- PtTe₅ (space group Cmmm), palladium-on-platinum substitution (Pd_Pt), 1 out of 6: r2SCAN density of states within about 0.4 eV of the Fermi level 0.247 states/eV per atom
- Sr3Ta4O12 (space group Im-3), neutral O vacancy, 38-atom cell: r2SCAN density of states within about 0.4 eV of the Fermi level 0.195 states/eV per atom
- Zn₅Mn₂ (space group C2/c): r2SCAN (remark: not the ground state) density of states within about 0.4 eV of the Fermi level 0.425 states/eV per atom, spin polarisation near the Fermi level -37.81 %, largest spin moment on one atom 3.884 μB
- GaMg₂Ba₂ (space group C2/c): r2SCAN density of states within about 0.4 eV of the Fermi level 0.626 states/eV per atom
- monoclinic Bi₂Rh: r2SCAN+D3(BJ)-ATM density of states within about 0.4 eV of the Fermi level 0.299 states/eV per atom
- hcp Ru (space group P63/mmc), V substituting for Ru, 6.25% V: OFR2 density of states within about 0.4 eV of the Fermi level 0.835 states/eV per atom
- GaCuMg₆O₈ (space group P4/mmm), neutral magnesium vacancy (V_Mg) (site 1 of 3), 32-atom supercell: PBEsol density of states within about 0.4 eV of the Fermi level 0.134 states/eV per atom
- SnLa₃O₃ (space group C2/m), indium-on-tin substitution (In_Sn), 1 out of 4: PBEsol (remark: doubtful: the average over energy may be far from the value at the Fermi level itself, and can even change the other way) density of states within about 0.4 eV of the Fermi level 0.238 states/eV per atom